Simulation summary

formula  case  functional  remark  core-level B 1s binding-energy shift (relative to the perfect crystal) [eV]
h-BN  N_B–N_B complex, at the measured lattice, charge 0, atom: B with 3 N at 1.44 to 1.49 Å, 2.5 Å from the defect  PBEsol ΔSCF on r²SCAN geometries  such values missed their lab check, which had only other elements  0.33